Formula; Case; Theory; Remark; Force acting on the projectile [eV/Å]; Distance between the projectile and the nearest F atom [Å]; Projectile depth d below the host's uppermost atom (d < 0 above it) [Å]; Kinetic energy carried by the projectile [eV]
F-bearing amorphous SiO₂, rearranged; one impact of a neutral 25 eV Ar atom, incident along the surface normal, aim point 0.1 Å from the topmost Si, trajectory 0.89 Å from F (0.8 Å above the top) and 0.10 Å from Si (0.4 Å below the top), T = 0 K, at peak force on the projectile; r²SCAN molecular dynamics; "one trajectory, not a mean; a learned potential made the glass"; 22.7; 1.67; -1.91; 13.92